First-principles data

HSE06 gives Ga_As near the Al2O3/In0.5Ga0.5As(110) interface (5.1 Å into the In0.5Ga0.5As from interface 1, the upper (110) face of In0.5Ga0.5As against Al2O3, at a site bonded to 2 Ga + 2 In) (remark: one site in one model; this method missed its lab check) an E_t − E_v (0/-1), In0.5Ga0.5As of 0.30 eV, a depth of the (0/-1) level below the In0.5Ga0.5As conduction band minimum of 0.22 eV, a (0/-1) charge transition level above the a-Al2O3 VBM of 4.35 eV and an E_CBM(a-Al2O3) − ε(0/-1) of 1.09 eV. HISS gives a P vacancy with added H near the interface of pseudomorphic In0.5Ga0.5As on InP(001) (2.3 Å into the InP from interface 1) (remark: one site in one model; the same calculation in HSE06 missed its lab check) an E_t − E_v (+2/0), In0.5Ga0.5As of 0.47 eV.